rev-vdW-DF2 predicts that an ordered monolayer of the carboxylic acid C13H26O2 (R-COOH → RCOO* + ½ H2, R = dodecyl) on unmodified aluminum (111) (surface density 4.15 molecules per nm², 2 in each cell) (remark: not checked against measurements) has a WF of the uncoated surface of 4.23 eV.

rev-vdW-DF2 predicts that an ordered monolayer of the carboxylic acid C12H25NO2 (R-COOH → RCOO* + ½ H2, R = 11-aminoundecyl) on bare Ir(111) (4.49 molecules per nm², 2 per cell) (remark: not checked against measurements) has a WF of the uncoated surface of 5.78 eV.